DFT results

ordered Ba0.5Sr0.5Ge2 [No. 10] by SevenNet-0 (machine-learned potential) (remark: without LO-TO splitting) -> highest zone-center phonon 171 cm-1
karrooite (MgTi2O5) [Cmcm], +1.6% biaxial strain in the (010) plane, other dimensions held by HSE -> calculated band gap 4.35 eV [observed: unstrained MgTi2O5 (Cmcm): band gap = 3.6 eV (298 K)]
Y2ReRu2 [No. 71] by GGA-PBEsol (remark: without LO-TO splitting) -> highest zone-center phonon 219 cm-1
D0a MoNi3, +0.8% biaxial strain in the (001) plane by r²SCAN -> density of states within about 0.2 eV of the Fermi level 0.767 states/eV per atom, energy relative to the unstrained cell 1.955 meV/atom, mean in-plane stress, positive in tension 3.392 GPa